HSE06 hybrid DFT gives Li on Ga's site next to interstitial H in beta-Ga2O3 [C2/m] (remark: the host may rearrange around Li_Ga–H_i(+2)) an association energy for (Li_Ga–H_i)[2+] formed from Li_Ga[+] + H_i[+] (energy released on pairing) of 0.42 eV.

r2SCAN meta-GGA gives W on In's site next to a vacancy of Ga in InGaZnO4 [P2/m] (an ordered alloy) (remark: W_In–v_Ga(0) can rearrange into a lower defect; W_In–v_Ga can rearrange into a lower defect; W_In(+3) may not be converged; v_Ga can rearrange into a lower defect) an association energy for (W_In–V_Ga)[0] formed from W_In[3+] + V_Ga[3-] (energy released on pairing) of 3.14 eV.